First-principles data

Pt5GaAs [P4/mmm] was studied in r²SCAN, where its formation energy equals -0.4 eV/atom.
Within r²SCAN, SrCu₅Ge₂ [Immm] is found to have a formation energy of -0.1 eV/atom.
Within r²SCAN, HfNbSi₂As₂ [P4mm] is found to have a formation energy of -0.7 eV/atom.
Within r2SCAN+rVV10, SrGa2As2 [R-3m] is found to have a formation energy of -0.8 eV/atom.